Relaxed structures from a DFT study of the recoil ejection of F from the surface of a rearranged form of amorphous SiO2 with free OH, then modified (added HF: 0.7 per nm²)

They can include metastable forms, forms that only their symmetry keeps from distorting, and reference structures, such as a clean host or a free molecule. Many lattices were held, and may come from another functional. Learned potentials proposed many of the starting structures, and made any amorphous part.

A slab (1 F, 9 H, 58 O and 29 Si atoms), relaxed in r2SCAN with the first 34 atoms held:
97
Lattice="12.0481 0 0 -0.1842 12.0409 0 0 0 25.5" pbc="T T F"
H 6.495 8.504 2
H 1.397 2.37 2.221
H 5.891 4.253 2.189
H 11.44 11.547 2.236
O 0.269 11.591 2.618
O 0.771 2.226 2.933
O 8.161 3.645 3.092
H 10.633 4.226 3.212
Si 6.606 3.958 3.436
Si 6.571 8.685 3.449
Si 0.771 0.764 3.654
O 7.192 10.182 3.743
H 2.94 4.14 3.884
Si 9.444 3.98 4.027
O 5.941 2.668 4.147
O 7.549 7.546 4.092
O 5.076 8.57 4.086
O 2.237 0.405 4.21
O 6.488 5.182 4.481
O 9.145 0.083 4.704
O 11.695 0.874 4.784
O 9.067 5.368 4.81
O 3.884 10.753 4.875
O 9.703 2.679 4.951
Si 7.654 6.183 4.968
Si 7.948 10.878 5
Si 3.326 0.06 5.346
Si 10.2 1.178 5.301
Si 4.285 9.267 5.312
O 8.806 9.659 5.647
O 2.968 8.441 5.835
O 6.863 11.426 6.101
O 5.329 9.28 6.562
O 2.308 11.819 6.685
Si 2.892 4.316 5.331
O 2.847 5.905 5.519
Si 5.288 2.577 5.643
O 4.448 1.19 5.665
O 4.284 3.789 5.928
O 1.737 3.566 6.201
O 7.386 6.522 6.514
Si 2.827 7.045 6.641
O 6.377 2.851 6.818
O 10.264 1.08 6.923
Si 9.403 9.649 7.141
O 10.998 9.871 7.204
O 8.985 3.311 7.335
O 1.461 6.817 7.481
O 11.683 3.132 7.617
O 4.172 7.042 7.579
Si 1.239 3.234 7.716
Si 7.269 11.632 7.689
Si 10.269 2.423 7.845
O 9.049 8.216 7.756
Si 7.566 2.711 7.886
Si 7.854 7.157 7.908
Si 5.076 8.365 7.908
O 8.634 10.809 7.956
O 7.708 1.119 8.053
Si 2.009 0.21 8.177
O 1.913 1.845 8.259
O 6.517 7.884 8.532
O 0.342 11.662 8.509
Si 11.741 10.185 8.611
O 1.53 4.502 8.711
Si 0.936 6.024 8.807
O 8.551 6.055 8.843
O 6.212 11.128 8.807
O 11.349 5.965 8.917
O 0.873 9.122 8.934
O 4.227 9.239 8.947
O 2.837 11.555 9.25
O 9.985 2.252 9.437
O 7.53 3.326 9.399
Si 9.921 6.008 9.728
O 10.634 9.925 9.783
Si 3.561 10.29 9.983
O 1.535 6.875 10.076
Si 8.928 3.195 10.286
H 6.971 8.883 10.291
Si 1.301 8.465 10.374
Si 6.3 11.001 10.442
O 9.67 4.628 10.557
O 9.951 7.375 10.604
O 7.153 9.659 10.847
O 2.553 9.362 10.873
O 4.75 10.872 10.915
Si 10.573 8.827 11.003
O 7.217 0.203 11.135
O 0.08 8.618 11.438
O 8.565 2.453 11.663
H 8.702 9.395 11.987
Si 8.262 0.935 12.148
O 9.658 9.45 12.188
O 9.66 0.177 12.279
H 9.59 11.252 12.315
F 7.517 1.039 13.541
